Calculated properties

- CuGaW2O8 (P2), neutral O vacancy (site 2 of 4), 24-atom cell, from the pure elements: GGA-PBEsol defect formation enthalpy ΔHf 4.66 eV
- TiS3, neutral Ti vacancy in a sheet, 32-atom cell, S-rich: r²SCAN defect formation enthalpy ΔHf 2.60 eV
- Pt5Au3 (I4/mmm, #139), neutral Pt antisite on the Au site (next to 4 Au and 8 Pt), supercell size: 32 atoms, chemical potential limit: Au-rich: PET-MAD-S 1.6 (machine-learned potential) defect formation enthalpy ΔHf -0.16 eV
- MoVTe4 (P-6m2, #187), neutral vanadium antisite on the Te site (next to 3 Mo), 24 atoms per supercell, pure elements as reference: DFT-LDA (remark: doubtful: it includes the strain energy of another functional's geometry) defect formation enthalpy ΔHf 3.42 eV
- GeSSe (P-3m1, #164), neutral vacancy on the Se sublattice, 54 atoms per supercell, pure elements as reference: r2SCAN+D3(BJ) defect formation enthalpy ΔHf 0.60 eV
- Ga2AlSb3 (P3m1, #156), neutral native Ga interstitial, 24 atoms per supercell, pure elements as reference: revPBE (remark: doubtful: it includes the strain energy of another functional's geometry) defect formation enthalpy ΔHf 1.64 eV
- RuCuAl4 (P4/mmm, #123), neutral Ru antisite on the Al site, 24 atoms per supercell, pure elements as reference: TPSS (remark: doubtful: it includes the strain energy of another functional's geometry) defect formation enthalpy ΔHf 0.77 eV
- Nb2GaC (P63/mmc, #194), neutral vacancy on the Ga sublattice, 32 atoms per supercell, pure elements as reference: SevenNet-0 (machine-learned potential) defect formation enthalpy ΔHf 1.87 eV
- TaNbCN (P3m1), neutral N interstitial, 36-atom cell, from the pure elements: r²SCAN (remark: doubtful: it includes the strain energy of another functional's geometry) defect formation enthalpy ΔHf 1.88 eV
- quartz (SiO2) (P3121, #152), neutral native O interstitial, supercell size: 27 atoms, chemical potential limit: O-rich: PBEsol+D3 (remark: doubtful: it includes the strain energy of another functional's geometry) defect formation enthalpy ΔHf 1.87 eV
- Ba2TiSnO6 (Fm-3m), neutral O vacancy, 30-atom cell, from the pure elements: GGA-PBE (remark: doubtful: it includes the strain energy of another functional's geometry) defect formation enthalpy ΔHf 3.45 eV
- Hf2ZrS4Se2 (C2/m, #12), neutral native Zr interstitial, 27 atoms per supercell, pure elements as reference: PBE+D3(BJ) defect formation enthalpy ΔHf -1.71 eV
- Ga2AsSb (P3m1, #156), neutral vacancy on the As sublattice, 36 atoms per supercell, pure elements as reference: PET-MAD-S 1.6 (machine-learned potential) defect formation enthalpy ΔHf 2.94 eV
- HfZrSi2O8 (Pm, #6), neutral vacancy on the Si sublattice (site 2 of 2), 24 atoms per supercell, pure elements as reference: r²SCAN (remark: doubtful: it includes the strain energy of another functional's geometry) defect formation enthalpy ΔHf 14.62 eV
- MoSeS (P-3m1, #164), neutral S antisite on the Mo site (next to 6 Se), 36 atoms per supercell, pure elements as reference: r2SCAN+D3(BJ) defect formation enthalpy ΔHf 5.36 eV
- InAlPSb (P3m1, #156), neutral Al antisite on the In site, 36 atoms per supercell, pure elements as reference: PET-OMat-S (machine-learned potential) defect formation enthalpy ΔHf -0.34 eV
- Sc4InN5 (R-3m, #166), neutral In antisite on the Sc site (site 2 of 2), 30 atoms per supercell, pure elements as reference: PET-MAD-S 1.6 (machine-learned potential) defect formation enthalpy ΔHf 4.74 eV
- 3C-SiC (F-43m, #216), neutral C antisite on the Si site, supercell size: 54 atoms, chemical potential limit: C-rich: AM05 (remark: doubtful: it includes the strain energy of another functional's geometry) defect formation enthalpy ΔHf 2.90 eV
- InGaSeTe (P3m1), neutral Se-on-Te antisite (next to 3 Ga), 32-atom cell, from the pure elements: PBE+D3(BJ) defect formation enthalpy ΔHf -0.42 eV
- MoReS2Te2 (Imm2, #44), neutral vacancy on the S sublattice (next to 1 Mo and 2 Re), 24 atoms per supercell, pure elements as reference: r²SCAN defect formation enthalpy ΔHf 3.97 eV
- Pd6Si2Ge (P3), neutral Pd vacancy (4-fold site), 27-atom cell, from the pure elements: r²SCAN (remark: doubtful: it includes the strain energy of another functional's geometry) defect formation enthalpy ΔHf 1.40 eV
- Hf2ZrTiO8 (C2/m, #12), neutral vacancy on the Hf sublattice, 36 atoms per supercell, pure elements as reference: PET-OMat-S+D3(BJ) (machine-learned potential) defect formation enthalpy ΔHf 16.99 eV
- PtCuAl4 (P4/mmm), neutral Pt interstitial, 24-atom cell, from the pure elements: MACE-MPA-0 (machine-learned potential) defect formation enthalpy ΔHf -2.19 eV
- HfGeTe4 (Cmc21, #36), neutral vacancy on the Ge sublattice, 36 atoms per supercell, pure elements as reference: GGA-PBE (remark: doubtful: it includes the strain energy of another functional's geometry) defect formation enthalpy ΔHf 1.15 eV